Calculated properties

We ran r²SCAN on Bi3Ca4LaO in No. 162 and found that its energy of formation is -1.5 eV/atom.